First-principles data

Q: What does r²SCAN+rVV10 give for Ti–Hf–O glass (18.3 at.% Ti, 15 at.% Hf and 66.7 at.% O) (remark: a learned potential made the glass)?
A: The electronic dielectric constant is 5.07 and the static dielectric constant is 24.5.

Q: What does r²SCAN+rVV10 give for La–Al–Hf–O glass (17.9 at.% La, 10.7 at.% Al, 9.5 at.% Hf and 61.9 at.% O) (remark: a learned potential made the glass)?
A: The electronic dielectric constant is 3.84 and the static dielectric constant is 19.4.